First-principles data

compound; symmetry; method; mixing enthalpy with respect to F-43m TaPtAl and F-43m TaPtIn [meV atom⁻¹]
Ta2Pt2AlIn; P-4m2; RPA@r2SCAN; 17.91